Computed values

RPBE on r2SCAN geometries run on WSi2 in I4/mmm, Ge migration by the vacancy mechanism, on Si's site, paired with a vacancy of Si (remark: not checked against measurements; activation energies built on it missed their lab check) finished: migration barrier within the (001) plane = 0.75 eV, upper-bound activation energy for migration in three dimensions = 1.33 eV, E_saddle,max (solute hops) − E_min (solute–vacancy pair) = 0.48 eV
HSE06-D3(BJ)//r2SCAN+rVV10 with a ωB97M-V cluster correction run on β-Si₃N₄(0001) surface with 6.0 OH groups and 6.0 NH groups per nm², etch step (*N)2(*NH)SiF + HCl(g) → (*N)2SiClF···*NH2 (HCl adding across the Si-N back bond (to *NH)), 1.50 nm² cell (remark: not checked against measurements; the surface is metastable, as it has a lower form) finished: E_ads = E(surface + reactant) − E(surface) − E(reactant) = -0.36 eV
PBEsol on rescaled r2SCAN geometries run on cubic OsSi in Pm-3m, #221, free-standing 2.97 nm thick (111) film, 35 atomic layers, both faces Si-terminated (remark: this method missed its lab check on elements' work functions) finished: Φ = 5.03 eV
RPBE on rescaled r2SCAN geometries run on cubic CoSi in P2₁3, #198, N trapped at a vacancy of Co, N next to 3 Si and 1 Co (remark: not checked against measurements) finished: Eb of interstitial N to the vacancy (no ZPE, Eb > 0 for attraction) = 0.73 eV, N–vacancy binding energy (relative to interstitial N, positive for attraction, with r2SCAN ZPE correction) = 0.75 eV
r²SCAN run on amorphous In-Ga-Zn-O (In:Ga:Zn = 4:1:1), O atom (bonded to 4 In; to 3 In without the defect; 3.75 Å from the defect) at interstitial H (charge +1; as a hydroxyl; nearest metals Ga at 2.7 Å, Ga at 2.7 Å, In at 2.8 Å, In at 2.8 Å and In at 3.0 Å) (remark: not checked against measurements; a learned potential made the glass; without the cell's charged background, about 0.2 eV higher per unit of positive charge; with the core hole its sign may differ) finished: initial-state O 1s binding energy relative to the average for oxygen in the defect-free film = -0.15 eV, initial-state oxygen 1s core-electron binding energy minus that of the same atom without the defect = 0.38 eV
r²SCAN run on SiC in F-43m, interstitial H at the C core of the 90° Shockley partial, Burgers vector 1/6⟨112⟩, line along ⟨110⟩, glide plane (111), core structure: glide set, with the double-period reconstruction, one defect per 12.3 Å of line (remark: not checked against measurements) finished: (+1/-1) transition level above the bulk valence band maximum for the defect in bulk material = 1.30 eV
RPBE run on Y/NiSi(010) (single adatom, clean surface, Pnma setting with b shortest) (remark: the same calculation in r2SCAN+rVV10 missed its lab check on metal adatoms; the adatom is metastable, as it's lower once it enters or rearranges the surface; the thin slab distorts; the surface is metastable, as it has a lower form) finished: adatom adsorption energy E_ads (gas-phase atom as zero, negative if bound) = -5.308 eV
r²SCAN run on cubic Y₂O₃ in Ia-3, #206, calcium–aluminum complex (Ca_Y–Al_Y), charge -1, C1 symmetry, atom: the defect's Al, with 4 O as neighbours finished: largest eigenvalue of the on-site force-constant matrix (all other atoms held fixed) = 19.6 eV/Å², middle eigenvalue of the on-site force-constant matrix with all other atoms held fixed = 16.9 eV/Å², on-site IFC (softest axis, other atoms fixed) = 16.0 eV/Å²
r²SCAN run on tetragonal Pt₂Si in I4/mmm, #139, free-standing 0.92 nm diameter [110] nanowire, 24 atoms per repeat, as Pt16Si8, 300 K, current along the wire, by projection on atomic spheres (remark: gapped, so only thermal carriers conduct and the value is very unsure) finished: ballistic conductance projected onto the under-coordinated atoms, normalised to the total = 63.0 %
r2SCAN+rVV10 run on hydroxylated monoclinic HfO2(-111), with 2.3 terminal OH and 2.3 bridging OH per nm², band of the bend of OH bonded to two Hf (mixed with the Hf-O stretch of OH bonded to Hf; the 5th highest in wavenumber of 7 such; one mode per cell) at the reacting site before the step O-H* + O-Hf(OH)3* → (O)2Hf(OH)2* + H2O (earlier: HfCl4 binds at O-H and loses Cl as HCl, then H2O replaces the grafted group's Cl with OH, releasing HCl (three times)), 1.3 nm² cell (remark: not checked against measurements) finished: IR intensity per cell from the dynamic dipole normal to the surface = 110 km/mol
rev-vdW-DF2 run on bare (10-10) surface of GaN, ordered monolayer of the phosphonic acid C6H7O3P (R-PO(OH)2 → RPO3H* + H*, R = phenyl, H* on a surface anion), 3.04 molecules per nm², 1 per cell (remark: this kind of calculation missed its lab check; such tilts were far too large; protons moved, so the layer isn't quite the equation's product) finished: θ_tilt of the chains (vs surface normal) = 22 deg
rev-vdW-DF2 run on bare Al(111), band of the symmetric C-H stretch of CH3 bonded to Al (one mode per cell) at the reacting site after the step SiMe3* → SiMe2* + Me* (earlier: SiMe3(NMe2) dissociates at its bond to NMe2), 1.1 nm² cell (remark: such values missed their lab check in r2SCAN+rVV10; the product may have lower forms) finished: vibrational frequency in the harmonic approximation = 2904 cm^-1